DFT results

According to DFT (r2SCAN), a LaNi4Si(131) slab (Cmmm) (spin-paired calculation) has a work function of 3.69 eV. At the r2SCAN+DMFT at 600 K with a fixed double counting, paramagnetic level, TiCoSi (Pnma) shows a paramagnet's gap by DMFT of 0.0 eV, a mass enhancement by DMFT of 1.20, an electronic heat capacity coefficient γ by DMFT, per formula unit of 7.6 mJ/(mol K²), a largest instantaneous local moment along one axis by DMFT of 1.59 μB and a paramagnet's largest lasting local moment along one axis by DMFT of 0.10 μB. According to DFT (r2SCAN), MgHf2N3 (Pnma) has a volume of 11.2 Å³ per atom. At the DFT (r2SCAN) level, AcIr (Cmcm) shows a formation energy of -0.64 eV per atom.